Calculated properties

HSE06-D3(BJ)//r²SCAN+rVV10 with a CCSD(T) cluster correction predicts that the etch step (*O)2SiF2 + HF(g) + HF(g) → (*O)SiF3 + *OH + HF(g) (HF breaking the Si-O back bond, with a second HF as the proton's relay; once the site has reacted with 2 HF) on bare α-quartz SiO2(0001), closed by siloxane bridges (1.44 nm² cell) (remark: r2SCAN+rVV10 missed its lab check on barriers) has an activation barrier relative to the adsorbed reactants of 1.10 eV, a TS energy relative to isolated reactants of 0.43 eV and a ΔE‡_rev (adsorbed products → TS) of 0.98 eV.